First-principles data

trigonal Ag1 Pt2(112̄0) surface (P3̄m1) (12.4 Å film) was studied in optB88-vdW, where its work function equals 5.17 eV.

Within DFT-PBEsol, Pt incorporated on the Ag sublattice (12-fold site) in tetragonal Ag3 Cu4 (I4/mmm) (1 in 15) is found to have an average DOS within approximately ±0.4 eV of the Fermi level of 0.289 states/eV per atom.

Within DFT-PBEsol, rhombohedral Co1 Ir4 Pt3 Sr8 (R3m) is found to have an average DOS within approximately ±0.4 eV of the Fermi level of 0.760 states/eV per atom, a spin polarization near EF of -16.63 %, a largest local magnetic moment (spin contribution) of 1.382 μ_B and an excess enthalpy over a mechanical mixture of R3m Sr₂IrPt and R3m Sr₂IrCo of -5.387 meV/atom.

Within DFT-r2SCAN, SrHOI (P63mc) is found to have a formation energy from the elements of -2.08 eV/atom.

Within DFT-HSE06, a neutral vacant O site (site 3 of 4) in monoclinic Cd3 Cs1 Li1 O4 (Cm) (27-atom cell, from the pure elements) (remark: doubtful: it includes the strain energy of another functional's geometry) is found to have a ΔEf of 3.01 eV.

Within N12-SX, an ultrathin sheet of monoclinic Ni1 Pt1 S4 (P2/m) (2 layers) (remark: doubtful: this k-mesh is coarse for a metal) is found to have an ionisation energy of 6.08 eV.

As measured, Au (Fm-3m) has a mean surface energy of 1.41 J/m² (near melting point). body-centered cubic Au(311) surface (9.3 Å film) was studied in SevenNet-0 (machine-learned potential), where its surface formation energy equals 0.67 J/m^2.

Within r2SCAN+D3(BJ)-ATM+SOC, orthorhombic Hf2 Mo1 Si2 Ta1(110) surface (Pmc2₁) (9.7 Å film) is found to have a work function of 3.20 eV.

Within RS-DDH, As substituting for O (3-fold site) in YSeO3F (P21/m) (8.33% As) (remark: doubtful) is found to have a computed maximum gap around the Fermi energy of 3.239 eV.

Within DFT (LDA), a (111)-oriented film of Ga1 Mg3 (about 12 Å thick, with In for the outermost Ga) (remark: doubtful) is found to have an average DOS within approximately ±0.2 eV of the Fermi level of 0.365 states/eV per atom.

The (100) surface of TaRu (Cmmm) (12.2 Å film) was studied in HSEsol, where its average DOS within approximately ±0.2 eV of the Fermi level equals 0.661 states/eV per atom.

F incorporated on the O sublattice (site 4 of 4) in monazite-type CaSeO₄ (1 in 16) was studied in DFT-HSE06, where its computed maximum gap around the Fermi energy equals 3.000 eV, its computed HOMO-LUMO gap equals 2.176 eV, its net spin magnetic moment per cell equals 1 μ_B and its largest local magnetic moment (spin contribution) equals 0.252 μ_B.

Zr incorporated on the Ti sublattice (site 2 of 5) in monoclinic ordered Hf₀.₅Ti₂.₅N₂O₃ (Cm) (1 in 15) was studied in DD-RSH-CAM, where its computed maximum gap around the Fermi energy equals 3.572 eV and its computed HOMO-LUMO gap equals 3.572 eV.

The (100) surface of La5P4Sb (C2/m) (18.6 Å film) was studied in DFT-r2SCAN, where its work function equals 2.81 eV.

Within v2-sregTM, S incorporated on the Sb sublattice (next to 1 In and 5 Sn) in tetragonal In1 Sb3 Sn2 (I4/mmm) (1 in 15) (remark: doubtful) is found to have an average DOS within approximately ±0.4 eV of the Fermi level of 0.462 states/eV per atom.

Within DFT-r2SCAN, C incorporated on the N sublattice in hexagonal Al3 N1 Zr5 (P6₃/mcm) (1 in 4) is found to have an average DOS within approximately ±0.4 eV of the Fermi level of 0.662 states/eV per atom.

Within PBEsol+D3(BJ), a neutral vacant Cd site (site 3 of 5) in orthorhombic Cd5 S1 Te5 Zn1 (Pmm2) (24-atom cell, from the pure elements) (remark: doubtful: it includes the strain energy of another functional's geometry) is found to have a ΔEf of 2.58 eV.

hexagonal C1 Sc1 Sn1 Zr1 (P6̄m2) was studied in rMS-RPBEl, where its average DOS within approximately ±0.4 eV of the Fermi level equals 0.351 states/eV per atom.

A neutral Se vacancy (next to 1 Cd and 3 Hg) in Cd5HgS3Se3 (P3m1) (48-atom cell, from the pure elements) was studied in DFT-r2SCAN, where its ΔEf equals 2.02 eV.

Within PET-OMAD-S (machine-learned potential), MgAu8Al2 (C2/m) is found to have a bulk elastic modulus of 133 GPa.

Mn incorporated on the Zn sublattice (site 3 of 4) in monoclinic Cd3 O7 Zn4 (Cm) (1 in 12) was studied in DFT-PBEsol (remark: doubtful: the moment doesn't fit the electron count, so bands are partly filled on this k-mesh), where its net spin magnetic moment per cell equals 4.853 μ_B and its largest local magnetic moment (spin contribution) equals 3.819 μ_B.

Within DFT (LDA), a (110)-oriented film of Al1 Ir2 W1 (about 10 Å thick) is found to have a computed band-gap energy of 0.00 eV.

tetragonal La2 Ni4 P3(100) surface (I4̄m2) (5.9 Å film) was studied in DFT-r2SCAN, where its surface formation energy equals 1.52 J/m^2.

tetragonal Ni1 Ru1 W2 (I4/mmm) was studied in DFT-r2SCAN, where its lattice parameter a equals 3.821 Å, its lattice parameter c equals 7.621 Å, its density equals 15.74 g/cm³, its ⟨dNN⟩ equals 2.698 Å and its minimum interatomic distance equals 2.698 Å.

tetragonal Hf1 N1 Nb2(100) surface (P4/nmm) (9.7 Å film) was studied in PET-MAD-S 1.6 (machine-learned potential), where its surface formation energy equals 2.63 J/m^2.

A neutral vacant Mg site in hexagonal Al3 Co1 Mg2 (P6₃/mmc) (36-atom cell) was studied in DFT-PBEsol, where its average DOS within approximately ±0.4 eV of the Fermi level equals 0.536 states/eV per atom.

Within r2SCAN+SOC, Ge incorporated on the Pb sublattice in cubic C1 Pb1 Y3 (Pm3̄m) (1 in 8) is found to have a substitutional energy of 0.30 eV.

Pb incorporated on the Sn sublattice in tetragonal As3 Ni4 Sn1 Sr2 (P4̄m2) (1 in 4) was studied in DFT-PBEsol, where its average DOS within approximately ±0.4 eV of the Fermi level equals 0.630 states/eV per atom.

Within TASK, the (110) surface of CoAgAl2 (Fm-3m) (4.2 Å film) is found to have a computed band-gap energy of 0.00 eV.

Within DFT-PBEsol, a neutral vacant Mo site in orthorhombic Mo1 Rh2 (Cmcm) (36-atom cell, Rh-rich) is found to have a ΔEf of 2.93 eV.

tetragonal As1 Ba1 Ge1 Pd2 (I4/mmm) was studied in v2-sregTM (remark: doubtful), where its average DOS within approximately ±0.2 eV of the Fermi level equals 0.375 states/eV per atom.

Sn incorporated on the As sublattice in tetragonal As1 H6 N1 O4 (I4̄2d) (1 in 4) was studied in r2SCAN+D3(BJ), where its net spin magnetic moment per cell equals 1 μ_B.